Calculated properties

Formula & Symmetry & Functional & Result \\
\hline
orthorhombic Cs2 Te3 Ti1 & #63 & r2SCAN+rVV10 & number of 5p electrons per tellurium atom in filled states 4.8; occupied Te 5p band center relative to the valence band maximum -1.88 eV \\
MgNiP & P4/nmm & r²SCAN & small-sphere absorption in water over the 400–700 nm range 12 μm²/μm³; small-sphere absorption in water over the 700–1350 nm range 14 μm²/μm³ \\
Sm2(CN2)NCl & Cmmm & r²SCAN & hole effective mass along [001] 0.59 m0; hole effective mass along b 2.7 m0; a-axis hole effective mass 4.0 m0 \\
rhombohedral In2 Sc1 Se4 & #166 & r2SCAN+rVV10 & nearest-neighbour bond length d(In–Se) 2.63 Å; nearest-neighbour bond length d(Sc–Se) 2.74 Å \\
tetragonal As1 Ca1 F1 Zn1 & #129 & r²SCAN & formation energy from the elements -2.07 eV/atom \\
AuRuF6 & R-3 & r²SCAN & electron effective mass m$_n$* (density of states) 4.7 m0; conduction band effective density of states N$_c$ at 300 K 2.6e+20 per cm³; gap to the next-higher conduction band in the same spin channel 0.14 eV; absolute energy difference between the majority- and minority-spin conduction band edges 1.67 eV; m$_h$ 1.3 m0; m*$_{DOS}$,h 5.0 m0 \\
Ti5NbFe6 & Immm & r²SCAN & resistivity–mean free path product along the worst axis 11.5 ×10⁻¹⁶ Ω m²; charge-current spin polarization P$_j$ 18 % \\
triclinic Al1 C1 Cl4 Cu1 O1 & #2 & r2SCAN+rVV10 & conduction-band effective mass 19° off the bc-plane normal 14 m0; conduction-band effective mass at 5° from [01$\bar{1}$] 18 m0; conduction-band effective mass at 20° from [111] 24 m0 \\
orthorhombic Bi2 Sn5 Y3 & #65 & r2SCAN+rVV10 & elastic modulus c$_{11}$ 98.7 GPa; elastic modulus c$_{12}$ 46.1 GPa; elastic modulus c$_{13}$ 63.9 GPa; elastic modulus c$_{22}$ 80.7 GPa; elastic modulus c$_{23}$ 41.5 GPa; elastic modulus c$_{33}$ 96.3 GPa \\
Ba2AuSn2 & C2/m & r²SCAN & Bader volume averaged over Ba sites 30.5 Å^3; Bader volume averaged over Au sites 33.7 Å^3; Bader volume averaged over Sn sites 39.7 Å^3 \\
Mg2Co3O8 & P63mc & r2SCAN+U & electron effective mass m$_n$* (density of states) 6.4 m0; conduction band effective density of states N$_c$ at 300 K 4e+20 per cm³; gap to the next-higher conduction band in the same spin channel 0.00 eV; absolute energy difference between the majority- and minority-spin conduction band edges 0.47 eV; m$_h$ 8.6 m0; m*$_{DOS}$,h 12 m0 \\
La8NiSn2 & C2/m & r²SCAN & Bader volume averaged over La sites 29.5 Å^3; Bader volume averaged over Ni sites 26.4 Å^3; Bader volume averaged over Sn sites 40.5 Å^3 \\
orthorhombic Ca3 Cu2 In9 & #71 & r²SCAN & reflectance dip wavelength 600 nm; reflectance at the local minimum of the reflection spectrum 62 % \\
SrRuO4 & I41/amd & r²SCAN & mean Bader charge on strontium atoms 1.69 e; mean Bader charge on ruthenium atoms 2.12 e; mean Bader charge on oxygen atoms -0.95 e \\
hexagonal Ni2 P2 Sr1 Y1 & #194 & r²SCAN & number of 4d electrons per yttrium atom in filled states 2.1; number of 3d electrons per nickel atom in filled states 9.0; mean energy of the filled nickel 3d states measured from the Fermi level -1.82 eV; number of 3p electrons per phosphorus atom in filled states 4.2; mean energy of the filled phosphorus 3p states measured from the Fermi level -3.58 eV \\
PbBiPuO6 & P-31c & r²SCAN & VB1–VB2 splitting in the spin channel of the VBM 0.00 eV \\